DD-r2SCANH gives C10H8N2Se2 [P21/c] (on the lattice of C10H8N2S2) a calculated band gap of 4.06 eV. rev-vdW-DF2 gives ordered InAl0.5Ga0.5Se3 [R3m] (-0.75% uniaxial strain along [11-20]) a calculated band gap of 0.40 eV. SCAN0 predicts that GeCO4 [I-4] has a calculated band gap of 7.97 eV. hybrid DFT (HSE06) gives BaSnF6 (barium hexafluorostannate) [Fm-3m] a calculated band gap of 8.13 eV. vdW-DF3-opt2 gives B19 MoRh (+2% biaxial strain in the (100) plane) a calculated band gap of 0.00 eV. In experiments on unstrained MoRh (phase not stated), the band gap is 0 eV (a metal, no gap). B1WC gives Cs3KRb2S6 [Imm2] a calculated band gap of 2.96 eV. r2SCANh predicts that Pb6S3SeTe2 [Cm] has a calculated band gap of 1.17 eV. BEEF-vdW gives Ti2FeIr2CuGa2 [P-4m2] (-0.5% biaxial strain in the (001) plane) a calculated band gap of 0.00 eV. r2SCAN+rVV10 predicts that C10H8I2F2N2Pt [P-1] (at 0.5 GPa) has a calculated band gap of 2.10 eV. hybrid DFT (HSE06) predicts that CuTi4Al5 [P4/mmm] has a calculated band gap of 0.00 eV. DFT (r2SCAN) gives the chromium vanadium tungsten nitride CrV2WN4 [P-6m2] (P-6m2 order with 9% unlike pairs) a calculated band gap of 0.00 eV. r2SCAN+D3(BJ) predicts that the tungsten niobium sulfide WNb2S6 [P-6m2] (at 1 GPa) has a calculated band gap of 0.00 eV. DFT (PBEsol) predicts that WCu2Al intermetallic [P4/mmm] has a calculated band gap of 0.00 eV. N12 predicts that ordered In0.5Ga0.5P0.25Sb0.75 [P-4m2] (on the lattice of In2Al2PSb3) has a calculated band gap of 0.00 eV. hybrid DFT (HSE06) predicts that RuNi2Pt2Pd [P4/mmm] has a calculated band gap of 0.00 eV. DFT (PBEsol) predicts that Pb5HgSSe5 [R3] has a calculated band gap of 0.35 eV. DFT (PBEsol) gives FePd4Ni4 [I4/mmm] (+1.5% biaxial strain in the (110) plane) a calculated band gap of 0.00 eV. hybrid DFT (HSE06) gives ScIr2Cd intermetallic [Fm-3m] a calculated band gap of 0.00 eV. DFT (PBEsol) predicts that Cu4NiSi2S7 [C2] (at 3 GPa) has a calculated band gap of 0.00 eV. hybrid DFT (HSE06) predicts that the barium strontium oxide BaSr3O3 [Imm2] has a calculated band gap of 0.65 eV. evGW@r2SCAN gives SiH8 [I-4m2] (at 0.5 GPa) a calculated band gap of 12.21 eV. HSE12s gives the zirconium hafnium platinum selenide Zr2Hf2PtSe10 [P3m1] (+1.5% uniaxial strain along [11-20]) a calculated band gap of 0.60 eV. HISS predicts that OsPt6Ni intermetallic [P4/mmm] has a calculated band gap of 0.00 eV. hybrid DFT (HSE06) gives Pb5HgS4Se2 [P-6m2] a calculated band gap of 0.61 eV.